DFT results

Crystal, Symmetry, Theory, Result
PuGdO4, #141, r²SCAN, electron DOS mass m_de 2.1 m0; conduction-band effective DOS at room temperature 7.8e+19 cm^-3; energy offset of the next same-spin conduction band 0.08 eV; energy of the opposite-spin conduction band minimum above the CBM 1.35 eV; hole mass 1.3 m0; hole DOS effective mass 0.81 m0
Cu2YCaSi4, #38, r²SCAN, 3d-projected local density of states at the Fermi level per eV per calcium atom 0.20; 4d-projected local density of states at the Fermi level per eV per yttrium atom 0.41; 3d-projected local density of states at the Fermi level per eV per copper atom 0.085; 3p-projected local density of states at the Fermi level per eV per silicon atom 0.19